crystal	space group	case	expt.	method	remark	average electron effective mass [m₀]
baddeleyite-type HfO<sub>2</sub>	-	+2% biaxial strain parallel to (001)	-	PBEsol	-	1.45
CsRbClI	P4mm	-2.4% biaxial strain parallel to (001)	-	r2SCAN	-	0.39
α-Si<sub>3</sub>N<sub>4</sub>	P31c	(0001) biaxial strain, ε<sub>∥</sub> = +1%, ε<sub>⊥</sub> = 0	Si3N4 (amorphous): electron mass = 0.5 m_e (film, approximate value)	PBEsol	-	0.71
ScSbSeTe<sub>2</sub>	Cm	-	-	LDA	doubtful	0.70